Computed values

compound	space group	system	method	remark	result
diamond (carbon)	-	substitutional zinc dopant, charge +1, 3 unpaired electrons	DFT-HSE06	its small supercell probably lowers the symmetry; from a small supercell, whose images affect the defect strongly	Zn-C bond length (4 nearest C atoms) 1.81 Å; Zn–C bond-stretching stiffness for each of the 4 C atoms closest to Zn 19.5 eV/Å²
3C-SiC	F-43m	Zn on Si's site, neutral, 2 unpaired electrons	DFT-PBEsol	rough, as its spin state depends on the k-points	nearest-neighbor Zn–C distance 1.96 Å; bond-stretching force constant k between Zn and its nearest C neighbor 8.6 eV/Å²; zinc–carbon separation for the 2nd through 4th closest neighboring carbon atoms 2.06 Å; k_stretch(Zn–C) for the 2nd–4th closest C atoms to Zn 4.0 eV/Å²